DFT results

ωB97X-D3(BJ) predicts that the gas-phase formation of SiH$_2$ClI and HCl from SiH$_2$Cl$_2$ and HI by protonolysis has a Si-I distance (new bond in the first product) of 2.41 Å, a Si-I Mayer bond order (new bond in the first product) of 1.18, a Hirshfeld charge on the Si in the first product of 0.30 e, a H-Cl distance (new bond in the second product) of 1.28 Å and a H-Cl Mayer bond order (new bond in the second product) of 0.99.

ωB97X-D3(BJ) predicts that the gas-phase protolysis SiH(CH3)3 + HI → SiHI(CH3)2 + CH4 has a Si-I distance (new bond in the first product) of 2.44 Å, a Si-I Mayer bond order (new bond in the first product) of 1.09, a Hirshfeld charge on the Si in the first product of 0.33 e, a H-C distance (new bond in the second product) of 1.10 Å and a H-C Mayer bond order (new bond in the second product) of 1.00.

ωB97X-D3(BJ) predicts that the gas-phase ligand exchange SiH2I2 + SiH2Cl2 → SiH2ClI + SiH2ClI has a Si-I distance (reacting bond in the first reactant) of 2.41 Å, a Si-I Mayer bond order (reacting bond in the first reactant) of 1.18, a Hirshfeld charge on the Si in the first reactant of 0.24 e, a Si-Cl distance (reacting bond in the second reactant) of 2.04 Å, a Si-Cl Mayer bond order (reacting bond in the second reactant) of 1.18 and a Hirshfeld charge on the Si in the second reactant of 0.35 e.

ωB97X-D3(BJ) gives the gas-phase insertion SiH2I2 + SiCl2 → SiH2ISiCl2I a Si-I distance (reacting bond in the first reactant) of 2.41 Å, a Si-I Mayer bond order (reacting bond in the first reactant) of 1.18 and a Hirshfeld charge on the Si in the first reactant of 0.24 e.